Computed values

| Crystal | Symmetry | Case | Method | Remark | Result |
|---|---|---|---|---|---|
| ordered Ba0.75Sr0.25Si2 | C2/m, #12 | - | PBE+D3 | - | density of states within about 0.4 eV of the Fermi level 0.330 states/eV per atom |
| Ca3Ag | Pm-3m | - | PW91 | doubtful | density of states within about 0.4 eV of the Fermi level 0.963 states/eV per atom |
| PdCuP | P-62m, #189 | sulfur incorporated on the phosphorus sublattice (9-fold site), 11.1% S doping | PBEsol | - | density of states within about 0.4 eV of the Fermi level 0.407 states/eV per atom |
| B2 ZnAu | Pm-3m, #221 | neutral zinc antisite on the gold site, simulation box of 32 atoms | r2SCAN | - | density of states within about 0.4 eV of the Fermi level 0.222 states/eV per atom |
| GaAlNP | Pmm2, #25 | - | r²SCAN+D3(BJ) | - | density of states within about 0.4 eV of the Fermi level 0.031 states/eV per atom |
| BaPbNb2O6 | P4/mmm, #123 | - | PBE | - | density of states within about 0.4 eV of the Fermi level 0.287 states/eV per atom |
| Heusler TiFe2Sn | - | - | PBEsol | - | density of states within about 0.4 eV of the Fermi level 0.508 states/eV per atom |
| TaSiC2 | P3m1, #156 | - | PBE | doubtful | density of states within about 0.4 eV of the Fermi level 0.188 states/eV per atom |
| ordered Si2.5Ge1.5C | Cm, #8 | - | GFN1-xTB (tight binding) | - | density of states within about 0.4 eV of the Fermi level 0.067 states/eV per atom |
| SrAg4AsSb | R3m, #160 | neutral arsenic antisite on the antimony site, simulation box of 28 atoms | r2SCAN | - | density of states within about 0.4 eV of the Fermi level 0.111 states/eV per atom |
| CoNi | R-3m, #166 | neutral cobalt-site vacancy, simulation box of 32 atoms | r2SCAN | - | density of states within about 0.4 eV of the Fermi level 1.014 states/eV per atom; spin polarisation near the Fermi level -75.12 %; net spin moment of the cell 39.06 μB; largest spin moment on one atom 1.955 μB |
| NbWS2Se2 | P-6m2, #187 | - | r2SCAN | - | density of states within about 0.4 eV of the Fermi level 0.368 states/eV per atom |
| hexagonal Pd2Ge | - | - | r2SCAN | - | density of states within about 0.4 eV of the Fermi level 0.217 states/eV per atom |
| ZrTaC2 | P4/mmm, #123 | - | r2SCAN | - | density of states within about 0.4 eV of the Fermi level 0.239 states/eV per atom |
| Hf2Zr2CN3 | P-6m2, #187 | neutral nitrogen-site vacancy (next to 6 Hf), simulation box of 32 atoms | PBEsol | - | density of states within about 0.4 eV of the Fermi level 0.287 states/eV per atom |
| TaNbN2 | P-6m2 | - | LDA | - | density of states within about 0.4 eV of the Fermi level 0.095 states/eV per atom |
| Sr6CaLa7 | Pm | - | WC | - | density of states within about 0.4 eV of the Fermi level 1.419 states/eV per atom; energy of mixing from Sr3Ca4 and Sr3La4 in the R3m structure 15.36 meV/atom |
| Li2CaAg3 | P-3m1 | - | r2SCAN | - | density of states within about 0.4 eV of the Fermi level 0.356 states/eV per atom |
| Cs4Ba3Na5 | Amm2, #38 | - | PBEsol | - | density of states within about 0.4 eV of the Fermi level 0.916 states/eV per atom; energy of mixing from CsBa2 and CsNa2 in the P63/mmc structure 27.77 meV/atom |
| IrInBi | F-43m, #216 | antimony incorporated on the bismuth sublattice, sublattice concentration 1/8 | LDA | - | density of states within about 0.4 eV of the Fermi level 0.469 states/eV per atom |
| BaSrZrMnO6 | Pmmm, #47 | - | PBE | not the ground state | density of states within about 0.4 eV of the Fermi level 0.095 states/eV per atom; spin polarisation near the Fermi level 77.79 %; highest zone-centre vibration of the computed cell 735.5 cm⁻¹; largest spin moment on one atom 2.422 μB |
| CaF2-type CoSi2 | - | - | PBEsol | - | density of states within about 0.4 eV of the Fermi level 0.367 states/eV per atom |
| BaMg2Pb2 | P4/nmm, #129 | - | r²SCAN+rVV10 | doubtful | density of states within about 0.4 eV of the Fermi level 0.217 states/eV per atom |
| Hf4Tl3 | P6/mmm | - | PBE | - | density of states within about 0.4 eV of the Fermi level 0.378 states/eV per atom |